- MgZn₂S₂Te (space group #156), lattice fixed to that of CdZn₂S₂Te: DFT-HSE06 calculated minimum direct energy gap 1.418 eV
- Lu₂C₃N₆ (space group #167), uniaxial [11̄00] strain of +1.6%: DFT (LDA) calculated minimum direct energy gap 3.955 eV
- B₄P₂AsSb (space group #38): DFT-HSE06 calculated minimum direct energy gap 1.419 eV
- GaAl₂B₂N₅ (space group #160): DFT-r2SCAN calculated minimum direct energy gap 4.165 eV
- Ba2MgCdZn2Se6 (space group C2/m), +1.6% biaxial strain in the (010) plane: mBJ calculated minimum direct energy gap 2.898 eV
- monoclinic barium carbonate (space group #11), at 12 gigapascals: DFT-r2SCAN calculated minimum direct energy gap 5.530 eV
- CaSn₂O₅ (space group #63): DFT (LDA) calculated minimum direct energy gap 1.610 eV
- Ga₂Se₂Te (space group #109), uniaxial [001] strain of -1%: DFT-HSE06 calculated minimum direct energy gap 2.722 eV
- Ra2LaBiO6 (space group R-3): B1WC calculated minimum direct energy gap 3.591 eV
- Au₂SiSe₃ (space group #36): DFT-PBEsol calculated minimum direct energy gap 1.093 eV
- LuScIn₂N₄ (space group #10): vdW-DF-C09 calculated minimum direct energy gap 1.859 eV
- In₄Ga₂P₃As₃ (space group #156), at 4 gigapascals: DFT-HSE06 calculated minimum direct energy gap 1.022 eV
- stannic oxide (space group #154): DFT-HSE06 calculated minimum direct energy gap 3.353 eV [measured: SnO2 (P42/mnm): band gap 3.5 eV (approximate)]
- rock-salt barium monoxide (space group #225), -1% equibiaxial strain in (001): DD-r2SCANH calculated minimum direct energy gap 4.078 eV [measured: unstrained BaO (NaCl type, Fm-3m): smallest direct gap 3.98 eV (single crystal, 2 K, direct gap at X point)]
- ordered Mg₀.₅Cd₀.₅O (space group #160), +2.4% equibiaxial strain in (0001): DFT-HSE06 calculated minimum direct energy gap 2.176 eV
- ThCdNAs (space group #166), +1.5% strain along [112̄0], no Poisson relaxation: revPBE0+SOC calculated minimum direct energy gap 1.793 eV, strain-induced change in total energy 2.258 meV atom⁻¹, longitudinal stress in uniaxial tension (+) or compression (−) 2.263 GPa